{"formula": "amorphous Ga-Zn mixed oxide with a molar Ga-to-Zn ratio of 2:1", "case": "Ga atom (bonded to 4 O; 2.80 Å from the defect) at an O vacancy holding two H (charge 0; as two H on metals; the missing O was bonded to 2 Ga and 1 Zn; nearest metals Ga at 2.0 Å, Zn at 2.0 Å, Ga at 2.3 Å, Ga at 3.2 Å and Ga at 3.2 Å)", "xc": "r2SCAN meta-GGA", "remark": "not checked against measurements; a learned potential made the glass; with the core hole its sign may differ", "Ga 1s BE shift (initial state only) vs. mean Ga BE of the defect-free film [eV]": 0.03, "ΔEB(Ga 1s, initial state) with respect to the same site in the defect-free cell [eV]": 0.10}
{"formula": "amorphous Ga-Zn oxide (Ga:Zn = 5:1)", "case": "Ga atom (bonded to 4 O; 3.02 Å from the defect) at interstitial H (charge +1; as a hydroxyl; nearest metals Ga at 2.3 Å, Zn at 2.4 Å, Zn at 2.8 Å, Ga at 3.0 Å and Ga at 3.3 Å)", "xc": "r2SCAN meta-GGA", "remark": "not checked against measurements; a learned potential made the glass; without the cell's charged background, about 0.2 eV higher per unit of positive charge; with the core hole its sign may differ", "Ga 1s BE shift (initial state only) vs. mean Ga BE of the defect-free film [eV]": 0.59, "ΔEB(Ga 1s, initial state) with respect to the same site in the defect-free cell [eV]": 0.19}
{"formula": "amorphous In-Ga mixed oxide with a molar In-to-Ga ratio of 2:1", "case": "Ga atom (bonded to 4 O; to 6 O without the defect; 2.61 Å from the defect) at an O vacancy (charge +2; the missing O was bonded to 3 Ga; nearest metals Ga at 2.2 Å, Ga at 2.5 Å, Ga at 2.6 Å, Ga at 2.8 Å and Ga at 3.1 Å)", "xc": "r2SCAN meta-GGA", "remark": "not checked against measurements; a learned potential made the glass; the structure isn't a minimum in HSE06; without the cell's charged background, about 0.2 eV higher per unit of positive charge; with the core hole its sign may differ", "Ga 1s BE shift (initial state only) vs. mean Ga BE of the defect-free film [eV]": 0.03, "ΔEB(Ga 1s, initial state) with respect to the same site in the defect-free cell [eV]": 0.33}
{"formula": "amorphous In-Ga mixed oxide with a molar In-to-Ga ratio of 1:5", "case": "Ga atom (neighbours O at 1.84, 1.93, 1.96 and 1.98 Å; H at 1.71 Å; nearest metal Ga at 2.66 Å; 1.71 Å from the defect) at interstitial H (charge -1; as H on metal; nearest metals Ga at 1.7 Å, Ga at 1.8 Å, Ga at 2.7 Å, Ga at 3.2 Å and Ga at 3.2 Å)", "xc": "r2SCAN meta-GGA", "remark": "not checked against measurements; a learned potential made the glass; usually not the lowest form at this charge; without the cell's charged background, about 0.2 eV higher per unit of positive charge; with the core hole its sign may differ", "Ga 1s BE shift (initial state only) vs. mean Ga BE of the defect-free film [eV]": -0.14, "ΔEB(Ga 1s, initial state) with respect to the same site in the defect-free cell [eV]": -0.33}
{"formula": "amorphous In-Ga oxide (In:Ga = 1:2)", "case": "Ga atom (bonded to 5 O; to 4 O without the defect; 2.19 Å from the defect) at an O vacancy (charge +2; the missing O was bonded to 3 Ga; nearest metals Ga at 2.2 Å, Ga at 2.6 Å, Ga at 2.6 Å, Ga at 3.1 Å and Ga at 3.2 Å)", "xc": "r2SCAN meta-GGA", "remark": "not checked against measurements; a learned potential made the glass; includes a lasting rearrangement of the glass; without the cell's charged background, about 0.2 eV higher per unit of positive charge; with the core hole its sign may differ", "Ga 1s BE shift (initial state only) vs. mean Ga BE of the defect-free film [eV]": 0.04, "ΔEB(Ga 1s, initial state) with respect to the same site in the defect-free cell [eV]": -0.16}